Computed values

When a La-on-Y substitution (site 2 of 2) in Y₂GeMoO₈ (space group I-4, tetragonal) (doped with 10% lanthanum) is calculated with DFT-HSE06, the calculated widest gap near the Fermi level is 3.937 eV and the calculated gap between filled and empty levels is 3.937 eV. We ran HISS+SOC on Hg₃ZnS₄(010) (space group Cm, monoclinic) (slab thickness = 10.1 Å) and found that its electron affinity is 4.45 eV. We ran DFT-HSE06 on Y₃Pt₂Si₃(110) (space group Cmcm, orthorhombic) (slab thickness = 7.8 Å) and found that its density of states within about 0.2 eV of the Fermi level is 0.457 states/eV per atom. We ran AM05 on Cd substituting for Al (13-fold site) in Co3CuAl4 (space group P4/mmm) (1 in 16) and found that its density of states within about 0.4 eV of the Fermi level is 0.416 states/eV per atom.